DFT results

According to r²SCAN, the F_O–F_O complex in α-quartz silicon(IV) oxide (charge state 0) (remark: such values missed their lab check) has an O 1s binding-energy shift from the defect-free crystal in the initial-state approximation (average of 2 atoms 2.2 Å from the defect center) of 0.03 eV, an average initial-state O 1s core-level shift (CLS, binding-energy scale) from pristine bulk for 2 atoms in the shell 3.4 Å from the defect center, lower in value of the shell's 2 environments of -0.06 eV, an O 1s BE shift vs. defect-free bulk in the initial-state approximation (single atom 3.4 Å from the defect centre, higher-valued of 2 environments at this distance) of 0.18 eV, an initial-state O 1s core-level binding energy shift relative to the pristine crystal for an atom 3.6 Å from the defect center of 0.01 eV, an initial-state O 1s core-level binding energy shift relative to the pristine crystal for an atom 3.8 Å from the defect center of 0.14 eV and an O 1s binding energy shift from the defect-free crystal in the initial-state approximation, for one atom 3.9 Å from the defect centre (lower value of 2 site types at this distance) of -0.07 eV.
According to r2SCAN+rVV10, wurtzite GaN with Zn on 16.7% of the cation sites and Ti on 16.7% of the cation sites ((0001) film at +2% biaxial strain, one quasi-random Ga32Zn8Ti8N48 cell, single domain) has a clamped-ion piezoelectric stress constant e33 of -0.93 C/m², an ion-relaxation contribution to e33 of 2.34 C/m² and a C33 (clamped-ion) of 389 GPa.
According to ωB97M-V//PBE0-D3(BJ), the gas-phase reaction [AlHMe2]2 → 2 AlHMe2 (remark: not checked against measurements) has a heat of dissociation at 298 K of 139.5 kJ/mol, a Gibbs free energy of reaction at 298 K and 1 bar of 83 kJ/mol, a Gibbs free energy of reaction at 500 K and 1 bar of 45 kJ/mol and a Gibbs free energy of reaction at 700 K and 1 bar of 7 kJ/mol.
According to BEEF-vdW on rescaled rev-vdW-DF2 geometries, outward diffusion of C at the Pd(111) surface (1.7 C atoms/nm², from its most stable site 2.15 to 4.3 Å deep to that up to 2.15 Å deep) has an overall electronic energy barrier (w/o ZPVE) of 1.27 eV.
According to r2SCAN+rVV10//rev-vdW-DF2, the H-transfer step from adsorbed MoH(CO) to the Mo(110) surface, MoH(CO)* → Mo(CO)* + H* (remark: the same calculation in rev-vdW-DF2 missed its lab check) has an ETS − EIS, with the adsorbed reactant as initial state of 0.46 eV.
At the HSE06 (relaxed in HSE06) level, interstitial O in amorphous In2O3 (at a site where it rests at charge 0 as a peroxide ion, with O bonded to In at 2.21 Å, In at 2.45 Å, In at 2.57 Å, and O bonded to In at 2.18 Å, In at 2.23 Å, Fermi level at the conduction band minimum, against ½O2) (remark: a learned potential made the glass; not checked against measurements, and a related check on crystals missed; one site in one model; a lower form of another sort isn't counted; the glass itself moved as HSE06 relaxed it) shows a defect formation energy E^f[X^q] for q = -1 of 0.50 eV.
At the scalar-relativistic PBE0 level, a pair of neutral Rh and I atoms in vacuum (most stable electronic state found, E = 0 for the dissociated atoms) (remark: not checked against measurements) shows a V(r = 0.8 Å) of 660.2 eV, a V(r = 0.9 Å) of 416.3 eV, a V(r = 1 Å) of 268.5 eV, a V(r = 1.1 Å) of 173.0 eV, a V(r = 1.2 Å) of 111.0 eV and a V(r = 1.3 Å) of 71.23 eV.
At the RPBE on rescaled rev-vdW-DF2 geometries level, N in place of one Ni atom 0.2 Å below the Al/Ni-terminated NiAl(110) surface (N relaxes off the site) (remark: the same calculation in rev-vdW-DF2 missed its lab check on pure metals) shows an energy to replace one nickel atom with nitrogen, referred to gaseous NH3 less 3/2 H2 and to ferromagnetic solid nickel of 1.82 eV and a seg. energy (ref. like site at depth 4.2 Å, negative favors this site) of -0.84 eV.